* Sn2STe (space group P4/mmm): rSCAN volume 29 Å³/atom